First-principles data

[r2SCAN+rVV10] marcasite-type FeSe2 (Pnnm), (010) surface, 17.4 Å film (remark: doubtful): calculated minimum vertical band gap = 0.467 eV
[EAM (force field)] dhcp Co (P63/mmc), (0001) surface, 10.1 Å film: E_surf = 2.31 J m⁻²; vs expt.: Co (phase not stated): mean surface energy = 2.282 J/m² (high temperature, printed temperature unit doubtful)
[PET-OMat-S (machine-learned potential)] orthorhombic NiGe, (100) facet, d_slab = 5.3 Å: E_surf = 1.52 J m⁻²
[rev-vdW-DF2] InAlPSb (R3m), (11-20) surface, 10.5 Å film: valence band maximum below the vacuum level = 4.86 eV
[DFT (PBE)] Sr3TiMoO8 (R3m): heat of formation = -2.77 eV atom⁻¹
[DFT (PBE)] CaHfO2Te (I4mm), (100) facet, d_slab = 5.7 Å: WF = 3.28 eV
[DFT (PBEsol)] ordered CdAs1.5P0.5 (C2): K_0 = 47 GPa
[optB86b-vdW] GeSi2 (C2/m), neutral Ge vacancy, 36-atom cell (remark: doubtful): total spin moment per cell = 0.352 μ_B, largest single-site spin moment (m_max) = 0.040 μ_B